First-principles data

Compound & System & Theory & Remark & Mean net atomic charge (Bader) before modification, surface Hf that gains 1 added Cl neighbors [e] & Mean atoms-in-molecules (AIM) Bader charge after the modification for surface Hf having 1 added Cl in its coordination shell [e] & Mean Hf–O back-bond length before modification, for back bonds that stay intact, surface Hf bonded to 1 of the added Cl [Å] & avg. Hf-O back bond length, modified surface, intact bonds, surface Hf with 1 added Cl [Å] \\
\hline
initially bare monoclinic HfO$_{2}$ ($\bar{1}$11) surface after exchanging 5.3 O nm⁻² for 2 Cl apiece & 1.31 nm² cell & r2SCAN+rVV10 & a rebuilt layer, which a real surface needn't reach & 2.70 & 2.68 & 2.134 & 2.123 \\